Simulation summary

Task: estimate the r2SCAN on a learned potential's paths result for V_{Zn} migration in 6H-perovskite Ba₃ZnSb₂O₉ (ion charge: 2, path: the easiest).
Answer: migration energy barrier 4.62 eV

Task: estimate the DFT (r2SCAN) result for Mg₄CuGa(110) surface (#97) (top layer a half layer of Mg, then Mg).
Answer: averaged surface energy E_surf 0.89 J/m^2 and mean direction-averaged surface stress (tensile positive) 0.9 N/m

Task: estimate the DFT (r2SCAN) result for chalcopyrite TlCuS₂(101) surface (#122) (top layer a half layer of S, then Cu).
Answer: work function 5.62 eV

Q: What does DFT (r2SCAN) give for the (110) surface of LiZnPO4·H2O (Pna21) (ending in H over O, half a plane of Li2H4, O, O, H and ZnPO2)?
A: The E_surf is 0.48 J/m^2.

Q: What does PBE0 give for Ga on Zr's site next to La on Zr's site in monoclinic ZrO2 (P21/c)?
A: The E_bind for Ga_{Zr}⁻¹ + La_{Zr}⁻¹ → (Ga_{Zr}–La_{Zr})⁻² (energy cost of separating the pair) is 0.30 eV.

Q: What does r2SCAN+rVV10 give for BiBrCl₄ (#15)?
A: The d_NN(Br–Cl) is 2.41 Å and the d_NN(Bi–Cl) is 2.67 Å.

Q: What does DD-RSH-CAM give for a bromine-site vacancy (V_{Br}) in SrBiO₂Br (#63)?
A: The (0/+1) thermodynamic transition level above the valence band edge is 4.05 eV and the (0/+1) thermodynamic transition level below the conduction band edge is 1.22 eV.

Task: estimate the DFT (r2SCAN) result for Ta₂AuAl(001) surface (#139) (top layer 2 Ta, then AuAl).
Answer: work function 5.17 eV

Task: estimate the hybrid DFT (HSE06) result for Ho on Zn's site in Mg3ZnO4 (Pm-3m) (remark: 4f levels left out).
Answer: (0/+1) thermodynamic transition level above the valence band edge 4.17 eV and (0/+1) thermodynamic transition level below the conduction band edge 0.03 eV

Q: What does r2SCAN+U give for Ba₃Zr₂MoO₉(100) surface (#12) (top layer a half layer of O, then BaZrO, from the bulk band edges)?
A: The EA is 3.85 eV.

Q: What does hybrid DFT (HSE06) give for caesium thiocyanate(100) surface (#62) (top layer S, then C (out of CsC), N, Cs (out of CsC) and S, from the bulk band edges)?
A: The ionization potential (IP) is 7.68 eV.

Q: What does r2SCAN with HSE06 band edges give for hydrogen in an interstitial position (Hᵢ) in IrSbS (#61) (defect formation energy minimized over growth conditions)?
A: The ΔH_f (E_F = E_VBM + E_g/2) is 1.69 eV.

Task: estimate the r2SCAN+rVV10 result for a random alloy of Mo₀.₁₅Pt₀.₈₅Se₂ (#164).
Answer: alloy formation energy relative to the end members 30.5 meV per atom, solid-solution interaction parameter W 0.717 eV per shared site, net magnetic spin moment μ_spin 0.00 μB/atom, ρ 8.65 g/cc and relative volume deviation from Vegard's law 2.1 %

Task: estimate the hybrid DFT (HSE06) result for fluorine incorporated on the sulfur sublattice (F_{S}) in Cs₃Tb₂DyS₆ (#12) (4i site at (0.23, 0, 0.68)) (remark: 4f levels left out).
Answer: (0/+1) thermodynamic transition level above the valence band edge 2.95 eV and (0/+1) thermodynamic transition level below the conduction band edge 0.05 eV

Task: estimate the DFT (r2SCAN) result for BiFeO₄(110) surface (#109) (top layer 2 O, then BiFe).
Answer: tensile surface stress τ averaged over in-plane directions 1.5 N/m

Q: What does r2SCAN with HSE06 band edges give for interstitial Cu in InF3 (R-3c) (remark: further charges may be stable)?
A: The (+2/+3) thermodynamic transition level above the valence band edge is 0.76 eV, the (+2/+3) thermodynamic transition level below the conduction band edge is 5.69 eV, the (+1/+2) thermodynamic transition level above the valence band edge is 3.69 eV and the (+1/+2) thermodynamic transition level below the conduction band edge is 2.77 eV.